Simulation summary

Task: estimate the rev-vdW-DF2 result for Ni(NO) adsorbate on NiSi₂(111), Si-terminated.
Answer: minimum bond length from adsorbed-species nickel to surface silicon 2.39 angstrom, nearest-neighbour distance from adsorbate Ni to surface Ni 2.68 angstrom, intra-adsorbate Ni–N bond length 1.70 angstrom and intra-adsorbate N–O bond length 1.16 angstrom